Relaxed structures from a DFT study of these cases:
- (1-ethyl-1,4-cyclohexadiene)(ethylbenzene)ruthenium adsorbed on amorphous SiO2 with 4.1 Si-CH3 per nm²
- the reaction Ru(PhEt)(Et-chd) → Ru(PhEt)* + Et-chd (Ru(PhEt)(Et-chd) = (1-ethyl-1,4-cyclohexadiene)(ethylbenzene)ruthenium) on amorphous SiO2 with 4.1 Si-CH3 per nm²

They can include metastable forms and reference structures, such as a clean host or a free molecule. Learned potentials proposed many of the starting structures, and made any amorphous part.

A slab (C22H46O54RuSi29), relaxed in r2SCAN+rVV10 with the first 34 atoms held:
152
Lattice="12.0481 0 0 -0.1842 12.0409 0 0 0 35" pbc="T T F"
H 6.495 8.504 6
H 1.397 2.37 6.221
H 5.891 4.253 6.189
H 11.44 11.547 6.236
O 0.269 11.59 6.618
O 0.771 2.226 6.933
O 8.161 3.645 7.092
H 10.634 4.226 7.212
Si 6.606 3.958 7.436
Si 6.571 8.685 7.449
Si 0.771 0.764 7.654
O 7.192 10.182 7.744
H 2.94 4.14 7.884
Si 9.444 3.98 8.027
O 5.941 2.668 8.148
O 7.549 7.546 8.092
O 5.076 8.57 8.086
O 2.237 0.405 8.21
O 6.488 5.182 8.481
O 9.145 0.083 8.704
O 11.695 0.874 8.784
O 9.067 5.368 8.81
O 3.884 10.753 8.875
O 9.703 2.679 8.951
Si 7.654 6.183 8.968
Si 7.948 10.878 9
Si 3.326 0.06 9.346
Si 10.2 1.178 9.301
Si 4.285 9.267 9.312
O 8.806 9.659 9.647
O 2.968 8.441 9.835
O 6.863 11.426 10.101
O 5.329 9.28 10.562
O 2.308 11.819 10.685
Si 2.999 4.306 9.335
O 2.997 5.9 9.477
O 4.469 1.164 9.659
Si 5.357 2.517 9.667
O 4.367 3.743 9.987
O 1.781 3.634 10.174
O 7.326 6.46 10.523
Si 2.853 7.03 10.592
O 6.514 2.622 10.814
O 10.335 1.085 10.901
Si 9.223 9.486 11.203
O 1.423 6.812 11.331
O 10.701 10.054 11.436
O 11.712 3.269 11.585
O 4.148 7.03 11.584
Si 1.283 3.34 11.69
O 9.047 7.974 11.712
Si 7.103 11.454 11.713
O 9.019 3.138 11.819
Si 10.442 2.331 11.934
Si 4.988 8.396 11.917
Si 7.572 2.406 12.026
Si 7.71 7.085 11.959
Si 2.028 0.322 12.131
O 7.922 0.838 12.066
O 8.201 10.353 12.094
O 1.982 1.958 12.218
O 0.338 11.867 12.355
O 6.429 7.956 12.514
O 1.656 4.596 12.687
Si 11.456 10.618 12.745
Si 1.167 6.159 12.8
O 5.885 11.22 12.75
O 3.979 9.248 12.854
O 8.076 5.973 13.047
O 0.342 9.372 13.182
O 2.796 11.664 13.247
O 10.737 1.768 13.406
O 11.72 6.212 13.432
O 7.051 2.724 13.536
O 1.951 7.209 13.788
Si 3.387 10.309 13.931
O 10.414 11.195 13.864
H 10.425 4.305 14.155
H 8.94 3.445 14.267
Si 1.158 8.557 14.315
Si 5.997 11.192 14.412
Si 10.319 0.654 14.506
Si 8.583 5.831 14.603
C 9.502 4.236 14.73
H 7.084 9.066 14.745
H 8.31 10.324 14.711
O 8.757 0.97 14.847
O 6.208 0.675 14.933
Si 7.349 1.812 14.894
O 2.271 9.58 14.86
Si 11.313 6.657 14.992
O 9.723 6.97 14.969
O 4.564 10.662 14.953
C 7.309 10.086 15.06
H 4.152 4.361 15.264
H 2.607 5.134 15.44
H 6.326 5.38 15.414
O 0.053 8.05 15.373
H 6.724 7.084 15.554
H 9.755 3.952 15.749
C 7.121 6.076 15.686
H 0.347 0.639 15.802
H 2.332 2.742 15.827
H 0.045 4.431 15.79
H 3.476 7.321 15.784
C 11.339 0.818 16.024
C 3.382 4.615 16.007
C 11.914 5.414 16.226
H 7.295 10.115 16.153
H 11.247 1.813 16.464
C 7.128 2.758 16.455
H 6.131 3.202 16.471
C 2.825 3.331 16.604
H 7.849 3.543 16.654
H 0.803 5.779 16.655
H 7.338 5.949 16.748
C 3.969 6.974 16.683
H 11.033 0.085 16.772
H 3.607 2.702 17.033
C 3.99 5.593 16.978
H 11.212 5.295 17.054
H 7.174 2.033 17.273
H 4.622 8.954 17.283
H 2.096 3.547 17.388
H 1.37 9.292 17.377
C 4.656 7.897 17.521
C 4.616 5.172 18.179
H 0.042 7.338 18.265
C 1.618 9.536 18.413
H 2.592 10.037 18.395
H 0.523 11.417 18.403
H 4.564 4.131 18.473
C 5.406 7.442 18.63
Ru 3.248 6.794 18.827
H 0.973 5.1 18.902
H 11.616 10.033 18.945
C 5.352 6.085 18.995
C 0.56 10.488 18.976
C 0.554 7.298 19.229
C 1.715 8.277 19.225
H 5.939 8.152 19.252
C 1.323 6.005 19.387
H 5.873 5.729 19.875
H 11.846 7.485 20.013
H 0.779 10.74 20.017
C 2.595 8.178 20.333
C 2.211 5.923 20.491
H 3.271 9 20.553
H 2.566 4.958 20.839
C 2.297 7.137 21.391
H 1.393 7.334 21.992
H 3.137 7.043 22.081

A slab (C22H46O54RuSi29), relaxed in r2SCAN+rVV10 with the first 34 atoms held:
152
Lattice="12.0481 0 0 -0.1842 12.0409 0 0 0 35" pbc="T T F"
H 6.495 8.504 6
H 1.397 2.37 6.221
H 5.891 4.253 6.189
H 11.44 11.547 6.236
O 0.269 11.59 6.618
O 0.771 2.226 6.933
O 8.161 3.645 7.092
H 10.634 4.226 7.212
Si 6.606 3.958 7.436
Si 6.571 8.685 7.449
Si 0.771 0.764 7.654
O 7.192 10.182 7.744
H 2.94 4.14 7.884
Si 9.444 3.98 8.027
O 5.941 2.668 8.148
O 7.549 7.546 8.092
O 5.076 8.57 8.086
O 2.237 0.405 8.21
O 6.488 5.182 8.481
O 9.145 0.083 8.704
O 11.695 0.874 8.784
O 9.067 5.368 8.81
O 3.884 10.753 8.875
O 9.703 2.679 8.951
Si 7.654 6.183 8.968
Si 7.948 10.878 9
Si 3.326 0.06 9.346
Si 10.2 1.178 9.301
Si 4.285 9.267 9.312
O 8.806 9.659 9.647
O 2.968 8.441 9.835
O 6.863 11.426 10.101
O 5.329 9.28 10.562
O 2.308 11.819 10.685
Si 2.989 4.306 9.338
O 2.977 5.9 9.486
O 4.47 1.166 9.662
Si 5.355 2.523 9.667
O 4.361 3.746 9.984
O 1.775 3.631 10.181
O 7.329 6.462 10.524
Si 2.849 7.033 10.601
O 6.518 2.646 10.808
O 10.336 1.08 10.902
Si 9.231 9.486 11.2
O 1.429 6.825 11.36
O 10.72 10.031 11.415
O 11.717 3.256 11.61
O 4.152 7.029 11.582
Si 1.287 3.34 11.702
O 9.044 7.978 11.72
Si 7.11 11.457 11.709
O 9.032 3.132 11.836
Si 4.987 8.397 11.916
O 7.91 0.85 12.044
Si 10.45 2.312 11.952
Si 7.573 2.419 12.02
Si 7.706 7.09 11.961
Si 2.031 0.326 12.129
O 8.223 10.371 12.091
O 1.993 1.958 12.223
O 0.341 11.869 12.342
O 6.429 7.965 12.515
O 1.656 4.599 12.694
Si 11.483 10.6 12.718
Si 1.175 6.16 12.826
O 5.897 11.213 12.751
O 3.976 9.246 12.853
O 8.058 5.979 13.057
O 0.397 9.368 13.137
O 2.8 11.66 13.24
O 10.752 1.732 13.422
O 7.049 2.734 13.531
O 11.723 6.222 13.457
O 1.958 7.2 13.826
O 10.433 11.149 13.841
Si 3.388 10.308 13.928
H 10.43 4.344 14.101
H 8.979 3.43 14.284
Si 1.172 8.564 14.309
Si 5.999 11.199 14.411
Si 10.292 0.596 14.487
Si 8.576 5.826 14.605
O 8.715 0.902 14.746
C 9.53 4.248 14.71
H 8.302 10.288 14.685
H 7.046 9.067 14.801
O 6.188 0.685 14.928
Si 7.352 1.8 14.869
O 2.275 9.589 14.87
O 4.567 10.662 14.949
Si 11.302 6.7 15.002
O 9.703 6.979 14.974
C 7.306 10.092 15.071
H 3.149 1.016 15.344
H 6.304 5.378 15.419
O 0.026 8.111 15.351
H 1.086 2.431 15.467
H 6.746 7.069 15.636
H 2.25 3.743 15.657
H 9.833 3.99 15.722
C 7.116 6.044 15.715
H 11.918 4.483 15.978
H 0.166 0.52 16.068
C 11.137 0.695 16.107
C 3.012 1.73 16.147
C 1.923 2.775 16.078
H 7.325 10.161 16.162
C 11.911 5.524 16.289
C 7.278 2.726 16.456
H 6.356 3.302 16.524
H 0.889 5.796 16.548
H 10.973 1.66 16.589
H 8.115 3.389 16.644
H 7.357 5.856 16.762
H 10.52 11.965 16.752
H 4.993 1.448 16.972
C 4.062 1.992 17.06
H 3.331 10.379 17.124
H 0.843 10.5 17.104
H 4.097 4.206 17.248
H 11.316 5.607 17.202
H 7.252 1.979 17.256
C 1.56 2.812 17.55
C 3.983 3.282 17.847
H 0.529 2.953 17.864
C 1.395 10.943 17.923
C 2.815 10.848 17.952
H 5.381 11.143 17.965
Ru 2.523 0.961 18.111
C 2.61 3.086 18.468
H 4.745 3.307 18.632
H 11.704 11.732 18.942
C 5.074 11.176 19.015
C 3.579 11.35 19.041
C 0.732 11.615 18.962
H 1.562 5.561 19.16
H 5.775 1.201 19.394
H 5.316 10.19 19.429
H 3.297 5.564 19.467
H 7.123 0.067 19.588
C 6.052 0.207 19.75
C 2.337 3.649 19.834
C 2.34 5.179 19.824
C 1.672 0.177 19.996
C 3.089 0.018 20.057
H 1.368 3.284 20.192
H 3.093 3.288 20.541
H 5.881 0.175 20.827
H 1.168 0.75 20.764
H 2.166 5.586 20.822
H 3.638 0.46 20.878

A slab (C22H46O54RuSi29), relaxed in r2SCAN+rVV10 with the first 34 atoms held:
152
Lattice="12.0481 0 0 -0.1842 12.0409 0 0 0 35" pbc="T T F"
H 6.495 8.504 6
H 1.397 2.37 6.221
H 5.891 4.253 6.189
H 11.44 11.547 6.236
O 0.269 11.59 6.618
O 0.771 2.226 6.933
O 8.161 3.645 7.092
H 10.634 4.226 7.212
Si 6.606 3.958 7.436
Si 6.571 8.685 7.449
Si 0.771 0.764 7.654
O 7.192 10.182 7.744
H 2.94 4.14 7.884
Si 9.444 3.98 8.027
O 5.941 2.668 8.148
O 7.549 7.546 8.092
O 5.076 8.57 8.086
O 2.237 0.405 8.21
O 6.488 5.182 8.481
O 9.145 0.083 8.704
O 11.695 0.874 8.784
O 9.067 5.368 8.81
O 3.884 10.753 8.875
O 9.703 2.679 8.951
Si 7.654 6.183 8.968
Si 7.948 10.878 9
Si 3.326 0.06 9.346
Si 10.2 1.178 9.301
Si 4.285 9.267 9.312
O 8.806 9.659 9.647
O 2.968 8.441 9.835
O 6.863 11.426 10.101
O 5.329 9.28 10.562
O 2.308 11.819 10.685
Si 2.999 4.306 9.335
O 2.997 5.9 9.477
O 4.469 1.164 9.659
Si 5.357 2.517 9.667
O 4.367 3.743 9.987
O 1.78 3.633 10.174
O 7.326 6.46 10.523
Si 2.853 7.03 10.592
O 6.514 2.622 10.814
O 10.335 1.084 10.901
Si 9.223 9.486 11.203
O 1.423 6.812 11.33
O 10.701 10.053 11.436
O 11.712 3.268 11.585
O 4.148 7.03 11.585
Si 1.283 3.34 11.69
O 9.047 7.974 11.713
Si 7.103 11.454 11.713
O 9.019 3.138 11.819
Si 10.442 2.33 11.934
Si 4.987 8.396 11.917
Si 7.572 2.407 12.025
Si 7.709 7.085 11.96
Si 2.028 0.321 12.131
O 7.922 0.838 12.065
O 8.201 10.354 12.094
O 1.982 1.957 12.218
O 0.338 11.865 12.355
O 6.429 7.956 12.514
O 1.657 4.596 12.686
Si 11.456 10.617 12.746
Si 1.167 6.159 12.799
O 5.885 11.219 12.75
O 3.979 9.248 12.854
O 8.075 5.973 13.048
O 0.341 9.371 13.183
O 2.795 11.664 13.247
O 10.738 1.767 13.406
O 11.72 6.211 13.431
O 7.051 2.725 13.535
O 1.952 7.209 13.787
Si 3.386 10.308 13.931
O 10.414 11.195 13.864
H 10.425 4.303 14.153
H 8.939 3.444 14.264
Si 1.159 8.556 14.316
Si 5.996 11.192 14.412
Si 10.318 0.653 14.506
Si 8.583 5.83 14.602
C 9.502 4.234 14.728
H 8.31 10.323 14.711
O 8.756 0.968 14.845
H 7.083 9.067 14.751
O 6.206 0.676 14.932
Si 7.348 1.812 14.893
O 2.271 9.579 14.861
Si 11.314 6.654 14.992
O 9.724 6.968 14.969
O 4.564 10.661 14.953
C 7.309 10.088 15.061
H 4.145 4.398 15.216
H 2.601 5.168 15.416
H 6.328 5.378 15.416
O 0.055 8.047 15.374
H 6.726 7.082 15.561
H 2.323 2.766 15.735
H 9.755 3.95 15.747
C 7.123 6.073 15.688
H 0.345 0.645 15.806
H 0.044 4.427 15.784
H 3.504 7.342 15.803
C 11.336 0.818 16.025
C 3.376 4.633 15.967
C 11.913 5.409 16.223
H 7.296 10.12 16.154
H 11.238 1.811 16.468
C 7.13 2.755 16.456
H 6.134 3.205 16.472
C 2.818 3.332 16.527
H 7.855 3.536 16.658
H 0.802 5.772 16.654
H 7.343 5.943 16.749
C 3.986 6.968 16.698
H 11.031 0.082 16.772
H 3.6 2.691 16.937
H 11.21 5.287 17.05
C 3.986 5.582 16.963
H 7.17 2.027 17.27
H 2.091 3.526 17.319
H 4.657 8.927 17.348
H 1.369 9.253 17.379
C 4.676 7.865 17.563
C 4.593 5.128 18.163
H 0.042 7.3 18.272
H 4.523 4.082 18.435
C 1.618 9.498 18.415
H 2.591 10 18.397
H 0.521 11.378 18.405
C 5.415 7.376 18.667
Ru 3.25 6.758 18.834
H 0.976 5.062 18.91
H 11.616 9.993 18.949
C 5.341 6.013 19.001
C 0.56 10.45 18.979
C 0.555 7.261 19.235
C 1.716 8.239 19.229
H 5.952 8.065 19.307
C 1.325 5.968 19.395
H 5.849 5.631 19.877
H 11.848 7.448 20.02
H 0.779 10.703 20.019
C 2.596 8.144 20.337
C 2.214 5.888 20.498
H 3.273 8.967 20.554
H 2.568 4.925 20.849
C 2.3 7.104 21.396
H 1.396 7.302 21.998
H 3.141 7.011 22.085

A slab (C22H46O54RuSi29), relaxed in r2SCAN+rVV10 with the first 34 atoms held:
152
Lattice="12.0481 0 0 -0.1842 12.0409 0 0 0 35" pbc="T T F"
H 6.495 8.504 6
H 1.397 2.37 6.221
H 5.891 4.253 6.189
H 11.44 11.547 6.236
O 0.269 11.59 6.618
O 0.771 2.226 6.933
O 8.161 3.645 7.092
H 10.634 4.226 7.212
Si 6.606 3.958 7.436
Si 6.571 8.685 7.449
Si 0.771 0.764 7.654
O 7.192 10.182 7.744
H 2.94 4.14 7.884
Si 9.444 3.98 8.027
O 5.941 2.668 8.148
O 7.549 7.546 8.092
O 5.076 8.57 8.086
O 2.237 0.405 8.21
O 6.488 5.182 8.481
O 9.145 0.083 8.704
O 11.695 0.874 8.784
O 9.067 5.368 8.81
O 3.884 10.753 8.875
O 9.703 2.679 8.951
Si 7.654 6.183 8.968
Si 7.948 10.878 9
Si 3.326 0.06 9.346
Si 10.2 1.178 9.301
Si 4.285 9.267 9.312
O 8.806 9.659 9.647
O 2.968 8.441 9.835
O 6.863 11.426 10.101
O 5.329 9.28 10.562
O 2.308 11.819 10.685
Si 2.998 4.307 9.335
O 2.996 5.901 9.48
O 4.469 1.164 9.66
Si 5.357 2.518 9.667
O 4.365 3.743 9.986
O 1.778 3.638 10.174
O 7.328 6.461 10.523
Si 2.851 7.031 10.595
O 6.512 2.626 10.816
O 10.33 1.081 10.9
Si 9.223 9.486 11.203
O 1.42 6.815 11.333
O 10.703 10.05 11.432
O 11.711 3.263 11.584
O 4.146 7.032 11.587
Si 1.28 3.342 11.689
O 9.046 7.976 11.717
Si 7.104 11.456 11.711
O 9.021 3.139 11.815
Si 10.44 2.327 11.933
Si 4.988 8.397 11.919
Si 7.573 2.412 12.027
Si 7.71 7.083 11.962
Si 2.024 0.326 12.128
O 7.917 0.842 12.067
O 8.205 10.358 12.093
O 1.985 1.961 12.214
O 0.33 11.879 12.343
O 6.429 7.955 12.517
O 1.644 4.6 12.687
Si 11.462 10.621 12.736
O 5.884 11.218 12.745
Si 1.156 6.161 12.8
O 3.98 9.247 12.858
O 8.079 5.968 13.046
O 0.367 9.386 13.163
O 2.785 11.662 13.246
O 10.732 1.761 13.405
O 11.705 6.218 13.429
O 7.065 2.735 13.54
O 1.937 7.209 13.793
Si 3.381 10.31 13.93
O 10.419 11.187 13.86
H 10.445 4.309 14.155
H 8.982 3.414 14.283
Si 1.155 8.565 14.313
Si 5.991 11.204 14.405
Si 10.318 0.643 14.504
Si 8.578 5.806 14.601
C 9.524 4.226 14.732
H 8.296 10.297 14.669
O 8.755 0.954 14.844
O 6.201 0.688 14.919
Si 7.355 1.813 14.893
H 7.044 9.075 14.86
O 2.273 9.578 14.867
O 4.56 10.674 14.948
Si 11.305 6.667 14.99
O 9.708 6.951 14.987
C 7.305 10.113 15.076
O 0.022 8.077 15.35
H 6.306 5.335 15.376
H 6.704 7.035 15.544
H 3.434 7.084 15.575
C 7.099 6.025 15.671
H 0.357 0.717 15.773
H 9.786 3.963 15.755
H 0.096 4.465 15.8
C 11.344 0.81 16.018
C 11.947 5.448 16.23
H 7.34 10.236 16.161
H 11.19 1.777 16.501
C 7.155 2.742 16.466
H 6.156 3.179 16.51
C 3.872 6.898 16.546
H 0.828 5.844 16.649
H 11.105 0.026 16.739
H 7.878 3.528 16.656
H 3.061 4.901 16.729
H 7.298 5.886 16.734
H 4.744 8.879 16.718
H 11.254 5.318 17.064
C 3.673 5.668 17.189
C 4.644 7.907 17.19
H 7.225 2.009 17.274
H 7.851 8.379 17.527
H 1.619 9.484 17.558
H -0.11 7.735 17.907
C 5.33 7.652 18.412
C 4.229 5.456 18.479
C 1.606 8.899 18.471
Ru 3.093 7.34 18.637
C 7.722 8.388 18.611
H 5.973 9.664 18.649
C 0.412 8.035 18.815
H 4.028 4.532 19.007
H 8.041 7.415 18.989
C 6.267 8.67 18.996
H 8.392 9.144 19.026
C 5.103 6.421 19.056
H 0.78 5.852 19.3
C 1.144 6.867 19.439
H 11.72 8.519 19.478
C 2.495 9.193 19.535
H 3.198 10.016 19.453
H 5.567 6.223 20.017
H 6.168 8.671 20.085
C 2.034 7.151 20.509
C 2.153 8.617 20.892
H 2.44 5.119 21.02
H 1.254 9.048 21.366
C 2.429 6.1 21.507
H 2.986 8.752 21.587
H 3.448 6.29 21.862
H 0.458 5.84 22.381
C 1.475 6.07 22.704
H 1.452 7.038 23.208
H 1.779 5.319 23.436

A slab (C22H46O54RuSi29), relaxed in r2SCAN+rVV10 with the first 34 atoms held:
152
Lattice="12.0481 0 0 -0.1842 12.0409 0 0 0 35" pbc="T T F"
H 6.495 8.504 6
H 1.397 2.37 6.221
H 5.891 4.253 6.189
H 11.44 11.547 6.236
O 0.269 11.59 6.618
O 0.771 2.226 6.933
O 8.161 3.645 7.092
H 10.634 4.226 7.212
Si 6.606 3.958 7.436
Si 6.571 8.685 7.449
Si 0.771 0.764 7.654
O 7.192 10.182 7.744
H 2.94 4.14 7.884
Si 9.444 3.98 8.027
O 5.941 2.668 8.148
O 7.549 7.546 8.092
O 5.076 8.57 8.086
O 2.237 0.405 8.21
O 6.488 5.182 8.481
O 9.145 0.083 8.704
O 11.695 0.874 8.784
O 9.067 5.368 8.81
O 3.884 10.753 8.875
O 9.703 2.679 8.951
Si 7.654 6.183 8.968
Si 7.948 10.878 9
Si 3.326 0.06 9.346
Si 10.2 1.178 9.301
Si 4.285 9.267 9.312
O 8.806 9.659 9.647
O 2.968 8.441 9.835
O 6.863 11.426 10.101
O 5.329 9.28 10.562
O 2.308 11.819 10.685
Si 2.998 4.305 9.336
O 2.988 5.899 9.481
O 4.468 1.165 9.659
Si 5.357 2.517 9.667
O 4.368 3.745 9.986
O 1.781 3.627 10.172
O 7.331 6.456 10.527
Si 2.848 7.031 10.595
O 6.516 2.617 10.813
O 10.337 1.087 10.901
Si 9.222 9.487 11.204
O 1.42 6.816 11.341
O 10.698 10.055 11.446
O 11.714 3.27 11.589
O 4.146 7.029 11.582
Si 1.285 3.338 11.69
O 9.046 7.975 11.715
Si 7.103 11.458 11.709
O 9.02 3.142 11.819
Si 10.442 2.333 11.935
Si 4.983 8.396 11.915
Si 7.576 2.405 12.025
Si 7.708 7.088 11.962
Si 2.03 0.32 12.133
O 7.932 0.837 12.067
O 8.195 10.352 12.091
O 1.982 1.954 12.216
O 0.34 11.863 12.364
O 6.426 7.957 12.512
O 1.665 4.595 12.683
O 5.875 11.234 12.735
Si 1.177 6.154 12.811
Si 11.456 10.618 12.755
O 3.975 9.249 12.851
O 8.069 5.99 13.068
O 0.338 9.369 13.194
O 2.8 11.664 13.248
O 10.73 1.772 13.409
O 7.055 2.722 13.534
O 11.733 6.193 13.46
O 1.962 7.208 13.792
Si 3.392 10.309 13.933
O 10.411 11.198 13.874
H 10.4 4.315 14.208
H 8.908 3.466 14.298
Si 1.173 8.555 14.318
Si 6.001 11.195 14.396
Si 10.322 0.662 14.518
Si 8.572 5.857 14.624
H 8.323 10.353 14.606
H 7.119 9.077 14.675
C 9.469 4.252 14.772
O 6.218 0.67 14.932
O 8.765 0.992 14.877
Si 7.345 1.821 14.902
O 2.274 9.587 14.866
O 4.578 10.656 14.947
Si 11.324 6.657 15.012
O 9.733 6.978 14.983
C 7.341 10.096 14.993
H 6.289 5.469 15.425
O 0.072 8.047 15.382
H 6.743 7.16 15.599
C 7.105 6.135 15.713
H 0.364 0.573 15.779
H 9.705 3.969 15.796
H 11.937 4.411 15.931
C 11.373 0.818 16.015
H 7.374 10.126 16.083
C 11.924 5.443 16.274
H 10.093 9.566 16.344
H 11.347 1.834 16.414
C 7.062 2.788 16.438
H 6.088 3.277 16.365
H 0.895 5.724 16.548
H 7.806 3.536 16.688
H 11.03 0.139 16.801
H 7.331 5.972 16.768
H 11.319 5.498 17.183
H 7.005 2.072 17.26
H 8.134 8.363 17.295
H 7.784 11.931 17.302
C 10.085 9.294 17.392
H -0.059 10.219 17.847
C 8.973 8.604 17.934
H 6.22 9.98 17.89
H 5.099 0.06 18.009
H 9.67 1.5 18.134
C 11.141 9.669 18.236
C 8.004 11.989 18.364
H 3.906 10.728 18.469
C 4.776 11.319 18.76
C 9.009 1.102 18.905
C 6.031 10.447 18.861
Ru 9.226 10.413 19.186
H 8.416 1.947 19.299
C 8.967 8.175 19.293
C 7.23 11.244 19.293
C 11.086 9.319 19.617
H 5.858 9.632 19.572
H 8.129 7.605 19.679
H 4.557 11.803 19.715
C 9.794 0.346 19.955
C 10.035 8.517 20.145
H 10.827 0.604 20.161
H 11.879 9.644 20.282
C 7.339 11.7 20.739
C 8.844 11.649 20.894
H 7.067 0.642 20.953
H 10.353 5.954 21.147
H 11.856 6.848 21.371
H 6.861 10.967 21.395
C 10.068 8.065 21.574
C 10.829 6.747 21.727
H 9.283 11.329 21.834
H 9.045 7.952 21.942
H 10.543 8.838 22.184
H 10.861 6.432 22.771

A slab (C6H24O54Si29), relaxed in r2SCAN+rVV10 with the first 34 atoms held:
113
Lattice="12.0481 0 0 -0.1842 12.0409 0 0 0 35" pbc="T T F"
H 6.495 8.504 6
H 1.397 2.37 6.221
H 5.891 4.253 6.189
H 11.44 11.547 6.236
O 0.269 11.59 6.618
O 0.771 2.226 6.933
O 8.161 3.645 7.092
H 10.634 4.226 7.212
Si 6.606 3.958 7.436
Si 6.571 8.685 7.449
Si 0.771 0.764 7.654
O 7.192 10.182 7.744
H 2.94 4.14 7.884
Si 9.444 3.98 8.027
O 5.941 2.668 8.148
O 7.549 7.546 8.092
O 5.076 8.57 8.086
O 2.237 0.405 8.21
O 6.488 5.182 8.481
O 9.145 0.083 8.704
O 11.695 0.874 8.784
O 9.067 5.368 8.81
O 3.884 10.753 8.875
O 9.703 2.679 8.951
Si 7.654 6.183 8.968
Si 7.948 10.878 9
Si 3.326 0.06 9.346
Si 10.2 1.178 9.301
Si 4.285 9.267 9.312
O 8.806 9.659 9.647
O 2.968 8.441 9.835
O 6.863 11.426 10.101
O 5.329 9.28 10.562
O 2.308 11.819 10.685
Si 2.996 4.305 9.335
O 2.988 5.899 9.479
O 4.468 1.165 9.659
Si 5.356 2.518 9.666
O 4.366 3.745 9.985
O 1.778 3.629 10.171
O 7.332 6.454 10.528
Si 2.85 7.03 10.593
O 6.512 2.623 10.814
O 10.333 1.086 10.901
Si 9.224 9.485 11.204
O 1.421 6.817 11.337
O 10.703 10.047 11.44
O 11.709 3.271 11.582
O 4.148 7.028 11.581
Si 1.28 3.339 11.687
O 9.044 7.974 11.716
Si 7.104 11.454 11.711
O 9.016 3.141 11.821
Si 10.439 2.334 11.932
Si 4.982 8.397 11.915
Si 7.57 2.406 12.026
Si 7.705 7.087 11.964
Si 2.027 0.319 12.132
O 7.921 0.839 12.066
O 8.204 10.356 12.093
O 1.974 1.954 12.215
O 0.34 11.857 12.357
O 6.424 7.959 12.512
O 1.654 4.596 12.681
O 5.883 11.217 12.743
Si 1.169 6.158 12.805
O 3.968 9.247 12.847
Si 11.458 10.61 12.75
O 8.063 5.992 13.074
O 0.334 9.36 13.195
O 2.796 11.664 13.247
O 10.735 1.773 13.406
O 11.719 6.208 13.438
O 7.051 2.722 13.537
O 1.953 7.202 13.798
Si 3.384 10.306 13.931
O 10.415 11.196 13.866
H 10.395 4.314 14.173
H 8.917 3.445 14.299
Si 1.164 8.551 14.325
Si 5.997 11.184 14.404
Si 10.32 0.655 14.504
Si 8.569 5.843 14.627
H 7.118 9.07 14.697
H 8.319 10.349 14.714
C 9.476 4.242 14.755
O 6.21 0.666 14.927
O 8.759 0.97 14.85
Si 7.346 1.805 14.892
O 2.269 9.582 14.864
O 4.569 10.652 14.945
Si 11.325 6.649 15
O 9.732 6.956 15.002
C 7.319 10.085 15.043
O 0.062 8.041 15.388
H 6.3 5.432 15.469
H 6.744 7.131 15.615
C 7.114 6.11 15.731
H 0.359 0.732 15.779
H 9.738 3.968 15.775
H -0.046 4.391 15.829
C 11.345 0.83 16.018
H 7.287 10.087 16.135
C 11.96 5.405 16.219
H 11.19 1.801 16.49
C 7.117 2.741 16.458
H 6.096 3.126 16.495
H 0.923 5.702 16.504
H 7.8 3.564 16.638
H 11.098 0.054 16.746
H 7.362 5.965 16.784
H 11.357 5.397 17.13
H 7.22 2.022 17.274

A slab (C6H24O54Si29), relaxed in r2SCAN+rVV10 with the first 34 atoms held:
113
Lattice="12.0481 0 0 -0.1842 12.0409 0 0 0 35" pbc="T T F"
H 6.495 8.504 6
H 1.397 2.37 6.221
H 5.891 4.253 6.189
H 11.44 11.547 6.236
O 0.269 11.591 6.618
O 0.771 2.226 6.933
O 8.161 3.645 7.092
H 10.633 4.226 7.212
Si 6.606 3.958 7.436
Si 6.571 8.685 7.449
Si 0.771 0.764 7.654
O 7.192 10.182 7.743
H 2.94 4.14 7.884
Si 9.444 3.98 8.027
O 5.941 2.668 8.147
O 7.549 7.546 8.092
O 5.076 8.57 8.086
O 2.237 0.405 8.21
O 6.488 5.182 8.481
O 9.145 0.083 8.704
O 11.695 0.874 8.784
O 9.067 5.368 8.81
O 3.884 10.753 8.875
O 9.703 2.679 8.951
Si 7.654 6.183 8.968
Si 7.948 10.878 9.001
Si 3.326 0.06 9.346
Si 10.2 1.178 9.301
Si 4.285 9.267 9.312
O 8.806 9.659 9.647
O 2.968 8.441 9.835
O 6.863 11.426 10.101
O 5.329 9.28 10.562
O 2.308 11.819 10.685
Si 2.997 4.306 9.335
O 2.991 5.9 9.48
O 4.468 1.165 9.658
Si 5.356 2.518 9.666
O 4.366 3.744 9.985
O 1.779 3.633 10.172
O 7.331 6.456 10.527
Si 2.851 7.031 10.595
O 6.513 2.622 10.813
O 10.333 1.086 10.901
Si 9.224 9.486 11.204
O 1.422 6.817 11.338
O 10.703 10.051 11.439
O 11.709 3.271 11.581
O 4.147 7.029 11.584
Si 1.28 3.341 11.688
O 9.046 7.975 11.715
Si 7.104 11.454 11.711
O 9.016 3.142 11.82
Si 10.439 2.335 11.932
Si 4.983 8.398 11.916
Si 7.571 2.407 12.025
Si 7.707 7.089 11.962
Si 2.028 0.321 12.131
O 7.923 0.839 12.065
O 8.204 10.355 12.093
O 1.976 1.956 12.214
O 0.34 11.861 12.358
O 6.425 7.96 12.512
O 1.653 4.597 12.684
Si 11.457 10.614 12.75
O 5.883 11.218 12.743
Si 1.168 6.159 12.806
O 3.97 9.249 12.848
O 8.067 5.99 13.069
O 0.334 9.364 13.193
O 2.796 11.665 13.247
O 10.734 1.776 13.406
O 11.718 6.208 13.44
O 7.05 2.723 13.535
O 1.951 7.205 13.798
Si 3.384 10.308 13.931
O 10.414 11.199 13.865
H 10.396 4.316 14.183
H 8.916 3.449 14.293
Si 1.162 8.554 14.324
Si 5.997 11.186 14.404
Si 10.318 0.658 14.504
Si 8.566 5.845 14.624
H 7.109 9.07 14.706
H 8.317 10.342 14.696
O 8.758 0.973 14.849
C 9.472 4.243 14.758
O 6.21 0.668 14.927
Si 7.345 1.808 14.891
O 2.268 9.585 14.864
O 4.568 10.655 14.946
Si 11.321 6.654 15
O 9.728 6.959 15
C 7.319 10.087 15.04
H 6.283 5.453 15.423
O 0.058 8.046 15.386
H 6.746 7.142 15.608
C 7.1 6.114 15.714
H 0.358 0.741 15.777
H 9.726 3.965 15.779
H -0.064 4.395 15.846
C 11.344 0.83 16.018
H 7.302 10.099 16.133
C 11.952 5.414 16.226
H 11.183 1.798 16.497
C 7.11 2.748 16.453
H 6.097 3.154 16.473
H 0.918 5.706 16.505
H 7.807 3.557 16.643
H 11.103 0.048 16.741
H 7.325 5.948 16.769
H 11.351 5.421 17.139
H 7.185 2.027 17.271
